Within HSE06+D3, Zr4I8BrCl3 [Cm, monoclinic] is found to have an energy of mixing from ZrI2Cl and ZrI2Br in the Amm2 structure of 0.097 meV/atom.